Simulation summary

Calculations on a neutral P vacancy (site 2 of 4) in InGa6P4As3 (space group Cm) (42-atom cell) with HSE06 hybrid DFT yield a computed gap between filled and empty levels of 0.000 eV.
With HSE06 hybrid DFT, we obtain for an As-on-Se substitution (site 3 of 3) in Sb₂Se₃ (antimony selenide) (space group P2₁/m, monoclinic) (1 in 24) a computed gap between filled and empty levels of 0.000 eV.
Calculations on a W-on-Sn substitution in Cu₂ZnSnS₄ (CZTS) (space group I4̄, tetragonal) (1 in 4) with DFT (PBEsol) yield a computed gap between filled and empty levels of 0.000 eV and a computed widest gap near the Fermi level of 0.211 eV.
Calculations on a Ti-on-Sb substitution in SnSb₂Te₄ (space group R3̄m, rhombohedral) (1 in 8) with r2SCAN+rVV10 yield a computed gap between filled and empty levels of 0.000 eV.